Computed values

With r²SCAN on HSE06 geometries, we obtain for Tc_Zr in monoclinic ZrO2 (P2_1/c, monoclinic) (charge +1, spin 1, about C1 symmetry, nucleus: Zr with 7 O at 2.04 to 2.28 Å, 3.43 Å from the atom with the most spin) (remark: not checked against measurements) a quadrupole coupling eQVzz/h of ⁹¹Zr of -23.6 MHz.